According to rev-vdW-DF2, RuO(Me-amd)* → Ru(Me-amd)* + O* on Ru(0001) (Me-amd: N,N'-dimethylacetamidinate) (remark: this method puts whole depositions too far uphill) has a ΔE_rxn (species adsorbed separately) of -0.16 eV. At the rev-vdW-DF2 level, solid Sn(C6H12NS2)2(C4H9)2 (C6H12NS2 has SMILES CCCCN(C)C(=S)[S-], C4H9 has SMILES [CH2-]CCC) (C2/c molecular crystal with 2 formula units in the primitive unit cell) (remark: this method missed its lab check on differences between like compounds) shows a zero-point energy change on sublimation of -3.8 kJ mol⁻¹. According to B2GP-PLYP-D3(BJ)//ωB97X-D3(BJ), the gas-phase dissociative ionization e⁻ + HfMeCl2 → HfMeCl⁺ + Cl + 2 e⁻ (remark: not checked against measurements) has a thermochemical reaction threshold ΔE(0 K) of 12.16 eV. At the DFT (r2SCAN) level, a Zn atom (bonded to 4 O; 3.22 Å from the defect) at interstitial H (charge -1; as a hydroxyl; nearest metals Zn at 2.4 Å, Ga at 2.5 Å, Zn at 2.6 Å, In at 2.8 Å and In at 3.0 Å) in a-In–Ga–Zn–O with cation ratio In:Ga:Zn = 5:1:6 (remark: not checked against measurements; a learned potential made the glass; it may ionize in a larger cell; metals trap two of the electrons, and in HSE06 such forms are almost never as stable as charge +1; without the cell's charged background, about 0.2 eV higher per unit of positive charge; with the core hole its sign may differ) shows a Zn 1s binding energy shift without final-state effects, relative to the Zn average in the defect-free film of 0.01 eV and an initial-state chemical shift of the Zn 1s XPS binding energy from the same atom's defect-free value of 0.15 eV. According to HSE06 on r2SCAN+rVV10 geometries, a freestanding anatase (I41/amd) TiO2 (101) slab with 4 cation layers (clean surface) (remark: not checked against measurements; the k-mesh can miss a band edge) has an E_vac − E_VBM averaged over both surfaces of 8.47 eV, a mean of the top- and bottom-surface EAs of 4.59 eV and a theoretical band gap (counting any surface states) of 3.88 eV. At the r2SCAN ΔSCF level, an In atom (with a share of the trapped electrons; neighbours O at 2.07, 2.19, 2.19, 2.23 and 2.41 Å; nearest metal In at 2.84 Å; 3.82 Å from the defect) at an O vacancy holding one H (charge -1; as H on metal; the missing O was bonded to 2 In and 1 Zn; nearest metals In at 1.9 Å, In at 2.0 Å, In at 2.6 Å, Ga at 3.2 Å and Ga at 3.3 Å) in amorphous InGaZnO4 (cooled at 270 K/ps) (remark: not checked against measurements; a learned potential made the glass; metals trap two of the electrons, and in HSE06 such forms are almost never as stable as charge +1; includes a lasting rearrangement of the glass; without the cell's charged background, about 0.2 eV higher per unit of positive charge) shows an In 3d binding energy relative to the average for indium in the defect-free film of -0.53 eV. According to LAK + Boltzmann transport with a constant mean free path, Pd3Li2B [P4332, no. 212] (r2SCAN lattice parameters and atomic positions) (remark: the same calculation in r2SCAN missed its lab check) has an apparent charge-carrier density from the modulus of the mean Hall constant at 295 K of 0.931 ×10²² cm⁻³ and a Hall mobility μH at 295 K per nanometer of mean free path of 2.80 cm²/Vs. At the DD-PBE0 on HSE06 geometries level, the Si-vacancy pair (Si_Al–V_O) in sapphire (alumina) (charge -2, spin 1/2, about C1 symmetry, nucleus: Al with 5 O at 1.79 to 2.16 Å, 2.33 Å from the atom with the most spin) (remark: the isotropic part lacks core polarization) shows an a_iso(²⁷Al) of 109 MHz and a ²⁷Al anisotropic hyperfine constant b (A∥ = a + 2b) of 6.03 MHz. At the r2SCAN+rVV10 level, the band of the antisymmetric Si-N stretch of NH bonded to two Si (mixed with the bend of NH bonded to two Si; motion of the slab's own bonds; 9 modes per cell) on β-Si3N4(0001) with 6.0 Cl and 6.0 NH per nm² (cell area 1.5 nm²) (remark: not checked against measurements) shows an IR intensity per cell with the field normal to the surface of 12 km/mol. According to r2SCAN+rVV10, the removal of one surface atom as Cu(g) on Br adsorbed on clean Cu(111), coverage 6.1 nm⁻² (0.66 nm² surface cell) (remark: not checked against measurements; an upper bound) has a minimum removal energy over the sites sampled, any ligands coming from the surface of 4.68 eV. At the LC-ωPBE-D3(BJ)/SMD//B3LYP-D4 level, the aqueous cleavage of the Si-O bond of Si(OSiH3)3-OH (a cluster model of SiO2) by HCl (3 further explicit waters, etchant at 1 mol/L, its parts already together, direct path with no adduct) (remark: this method missed its lab check) shows a Gibbs free energy of the reactant complex relative to the separated reactants at 25 °C of 22.1 kJ mol⁻¹, a Gibbs energy at 25 °C of the activated complex (formation of Si–Cl, rupture of Si–O, 2 hydrogen transfers) taking the separated reactants as zero of 79.4 kJ mol⁻¹ and a free energy of the product complex with respect to the isolated reactants at 25 °C of 54.2 kJ mol⁻¹. At the HSE06 on r2SCAN geometries level, a Ga atom (bonded to 4 O; to 5 O without the defect; 2.48 Å from the defect) at interstitial H (charge -1; as a hydroxyl; nearest metals Ga at 2.4 Å, Ga at 2.5 Å, In at 2.7 Å, In at 2.7 Å and Ga at 2.7 Å) in amorphous In-Ga oxide (In:Ga = 1:1) (remark: such values missed their lab check; a learned potential made the glass; metals trap two of the electrons, and in HSE06 such forms are almost never as stable as charge +1; includes a lasting rearrangement of the glass) shows a quadrupole interaction constant C_Q of the ⁷¹Ga nucleus of 18.9 MHz.